compound	symmetry	method	bulk modulus [GPa]
orthorhombic Cu3AuBe2	C2221	r2SCAN	154
monoclinic GeP	C2/m	r2SCAN	18
orthorhombic NaTiO2F	Pnma	r2SCAN	118
tetragonal RbCoO2	P4/nmm	r2SCAN+rVV10	74
tetragonal NaMnO2	P4/mmm	r2SCAN+U	107
orthorhombic MgCuAl	Cmcm	r2SCAN	91
orthorhombic CaLuIr4B4	F222	r2SCAN	200
orthorhombic EuYAl2O6	Pmn21	r2SCAN	205
orthorhombic TaCoB2	Pnma	PBE	295
tetragonal AgHg2AlS4	I-42m	r2SCAN+rVV10	66
monoclinic WO2	P21	r2SCAN	252
ScCoAs	Pnma	r2SCAN	138
orthorhombic LaAu	Pnma	r2SCAN	72
hexagonal Pd2Au7P	P-6m2	r2SCAN	136
hexagonal NaScO2	P63/mmc	r2SCAN	116
inverse trirutile Cr2WO6	P42/mnm	r2SCAN	233